Computed values

formula & functional & remark & result \\
\hline
β-Al$_{1.5}$In$_{0.25}$Ga$_{0.25}$O$_{3}$/β-Al$_{0.75}$In$_{0.5}$Ga$_{0.75}$O$_{3}$ interface, (001) orientation, at the in-plane lattice constant of β-Al$_{1.5}$In$_{0.5}$O$_{3}$ & a dielectric-dependent hybrid+SOC & this method failed a lab check: barrier for holes & hole barrier from the first layer into the second -0.402 eV \\
β-Al0.75In0.5Ga0.75O3/β-(In0.125Ga0.875)2O3 interface, (010) orientation, at the in-plane lattice constant of β-(In0.125Ga0.875)2O3 & a dielectric-dependent hybrid+SOC & this method failed a lab check: barrier for holes & hole barrier from the first layer into the second 0.043 eV \\
K$_{0.5}$Na$_{0.5}$NbO$_{3}$/PbTiO$_{3}$ interface, (001) orientation, at the in-plane lattice constant of SrTiO$_{3}$ & a dielectric-dependent hybrid+SOC & - & hole barrier from the first layer into the second -1.116 eV; theoretical first layer's gap 3.110 eV; theoretical second layer's gap 2.410 eV \\
InAlN (In fraction 0.0625)/AlGaN (Al fraction 0.8125) interface, (0001) orientation, at the in-plane lattice constant of AlN & HSE06+SOC & this method failed a lab check: barrier for holes & hole barrier from the first layer into the second 0.114 eV \\
PbHf$_{0.5}$Sn$_{0.5}$O$_{3}$/PbHfO$_{3}$ interface, (001) orientation, at the in-plane lattice constant of La$_{0.5}$Bi$_{0.5}$InO$_{3}$ & a dielectric-dependent hybrid+SOC & - & hole barrier from the first layer into the second -0.156 eV; theoretical first layer's gap 3.432 eV; theoretical second layer's gap 3.478 eV \\
InAlAs (In fraction 0.6875)/Al$_{0.1875}$Ga$_{0.8125}$As$_{0.375}$Sb$_{0.625}$ interface, (001) orientation, at the in-plane lattice constant of InAs & HSE06+SOC & - & hole barrier from the first layer into the second -0.480 eV; theoretical first layer's gap 0.749 eV \\
BiScO$_{3}$/SrHf$_{0.5}$Ge$_{0.5}$O$_{3}$ interface, (001) orientation, at the in-plane lattice constant of BiScO$_{3}$ & a dielectric-dependent hybrid+SOC & - & hole barrier from the first layer into the second 1.030 eV; theoretical first layer's gap 3.488 eV; theoretical second layer's gap 6.769 eV \\
Al0.9375Ga0.0625N/GaN on GaN(0001) & HSE06+SOC & this method failed a lab check: barrier for holes & hole barrier from the first layer into the second -0.493 eV \\
SrGeO$_{3}$/NaTaO$_{3}$ interface, (001) orientation, at the in-plane lattice constant of SrTiO$_{3}$ & a dielectric-dependent hybrid+SOC & - & hole barrier from the first layer into the second 0.514 eV; theoretical first layer's gap 2.206 eV; theoretical second layer's gap 4.452 eV \\
β-Al$_{0.5}$In$_{0.25}$Ga$_{1.25}$O$_{3}$/β-Al$_{1.25}$In$_{0.25}$Ga$_{0.5}$O$_{3}$ interface, (010) orientation, at the in-plane lattice constant of β-Al$_{0.5}$In$_{0.25}$Ga$_{1.25}$O$_{3}$ & a dielectric-dependent hybrid+SOC & this method failed a lab check: barrier for holes & hole barrier from the first layer into the second 0.221 eV \\
LaAl$_{0.5}$Sc$_{0.5}$O$_{3}$/La$_{0.5}$Y$_{0.5}$Al$_{0.5}$Sc$_{0.5}$O$_{3}$ interface, (001) orientation, at the in-plane lattice constant of La$_{0.5}$Y$_{0.5}$Al$_{0.5}$Sc$_{0.5}$O$_{3}$ & a dielectric-dependent hybrid+SOC & - & hole barrier from the first layer into the second 0.026 eV; theoretical first layer's gap 6.567 eV; theoretical second layer's gap 6.740 eV \\
Ba$_{0.5}$Ca$_{0.5}$SnO$_{3}$/AgNbO$_{3}$ interface, (001) orientation, at the in-plane lattice constant of Ba$_{0.5}$Ca$_{0.5}$SnO$_{3}$ & a dielectric-dependent hybrid+SOC & - & hole barrier from the first layer into the second -1.266 eV; theoretical first layer's gap 4.005 eV; theoretical second layer's gap 2.204 eV \\